According to DFT (r2SCAN), MnCo2 intermetallic (Fd-3m) has a near-Fermi-level density of states (DOS, window half-width ≈ 0.2 eV) of 0.836 states/eV per atom, a spin polarization ratio near the Fermi energy of -66.17 %, a shear modulus (VRH average) of 37.50 GPa, an aggregate Young's modulus Y (VRH) of 104.6 GPa, an elastic stiffness constant C11 of 185.8 GPa and an elastic stiffness constant C12 of 155.2 GPa.
According to DFT-PBEsol, the lead iron tungsten oxide Pb2FeWO6 (Fm-3m) has a near-Fermi-level density of states (DOS, window half-width ≈ 0.2 eV) of 0.229 states/eV per atom, a spin polarization ratio near the Fermi energy of -100 % and a largest local magnetic moment (spin contribution) of 3.687 μB.
According to HSE06+D3, ordered SbGaS0.5Se2.5 (Cm) has a calculated E_g (direct) of 1.118 eV.
According to DFT (r2SCAN), ScMnTiSi2 (C2/m) has a mean distance between the manganese site and the 4 closest atoms of 2.287 Å.
According to mBEEF, HfIrSn intermetallic (P-62m) has a heat of formation of -0.78 eV/atom.
At the DFT-PBEsol level, La4GeZrO10 (Amm2) shows a heat of formation of -3.12 eV/atom.
At the PET-OMat-S (machine-learned potential) level, SbAl3N4 (Cm) shows a bulk modulus K of 68 GPa.
At the BLYP level, Rh4CuAl5 intermetallic (P4/mmm) shows a heat of formation of -0.90 eV/atom.